{"formula": "FeB-type MnB", "case": "spins alternating (010) planes", "xc": "GGA-PBEsol", "density of states within about 0.2 eV of the Fermi level [states/eV per atom]": 0.982, "largest spin moment on one atom [μB]": 1.281}
{"formula": "YScTaNbO8", "sg": "P2", "case": "-1.2% uniaxial strain along [001]", "xc": "r²SCAN", "volume [Å³ per atom]": 12.1}